{"compound": "Cr5 Ir6 V1", "space_group": "No. 71", "method": "r2SCAN", "density of states at the Fermi level with spin-orbit coupling [per eV per atom]": 0.91, "cohesive energy with SOC [eV per atom]": 5.34}
{"compound": "C9H11N3O2S", "space_group": "No. 2", "method": "r2SCAN+rVV10", "n(C 2p) per atom summed over filled states": 2.6, "occupied C 2p band center relative to the valence band maximum [eV]": -5.70, "n(H 1s) per atom summed over filled states": 0.6, "occupied H 1s band center relative to the valence band maximum [eV]": -6.92, "n(O 2p) per atom summed over filled states": 4.3, "occupied O 2p band center relative to the valence band maximum [eV]": -5.64}
{"compound": "Nb2MnFe", "space_group": "Fm-3m", "method": "r2SCAN", "interband ε_2 at 3 eV": 23, "interband ε_2 at 5 eV": 16}
{"compound": "Ba2Pt4ZnGe3", "space_group": "P-4m2", "method": "r2SCAN", "ω_p [eV]": 4.18, "√⟨v_F²⟩ [×10⁵ m/s]": 4.92, "bulk resistivity × electron mean free path [×10⁻¹⁶ Ω m²]": 15.4, "lowest Drude plasma frequency [eV]": 3.21, "ħω_p (max) [eV]": 4.59, "product of resistivity and electron mean free path along the most favourable axis [×10⁻¹⁶ Ω m²]": 12.8}
{"compound": "Co3 Gd1 O6", "space_group": "No. 12", "method": "r2SCAN+U", "net magnetic moment μ [μ_B/atom]": 0.7}
{"compound": "ZrVAt6", "space_group": "P-31m", "method": "r2SCAN+rVV10", "electron effective mass in the ab plane [m₀]": 3.1, "electron effective mass along c [m₀]": 0.78}
{"compound": "C2 Ho1 K1 O6", "space_group": "No. 15", "method": "r2SCAN", "electron effective mass m* [m₀]": 1.30}
{"compound": "Co4 In1 Sn6", "space_group": "No. 121", "method": "r2SCAN", "color coordinate L*": 76, "CIE 1976 a* coordinate": -1, "yellowness (b*)": -1, "C*": 2}
{"compound": "C18H22I2N2O7", "space_group": "No. 5", "method": "r2SCAN + spin-orbit coupling", "spin-orbit-induced spin splitting in the valence band [meV]": 11, "linear spin-splitting coefficient for holes [eV Å]": 0.08, "spin splitting of the conduction band [meV]": 7, "spin-splitting coefficient α_CB [eV Å]": 0.08}
{"compound": "strontium hydride fluoride (SrHF)", "space_group": "No. 129", "method": "r2SCAN", "VB1–VB2 splitting [eV]": 2.12}
{"compound": "Am1 C2 Na1 O6", "space_group": "No. 26", "method": "HSE06", "calculated E_g^dir [eV]": 3.39}
{"compound": "Br5 In1 Pb2", "space_group": "No. 14", "method": "r2SCAN+rVV10", "effective mass of electrons at an angle of 7° to the normal of the (100) plane [m₀]": 0.47, "electron effective mass m_e* at 7° from c [m₀]": 0.79, "electron effective mass m_e* along the b direction [m₀]": 1.3}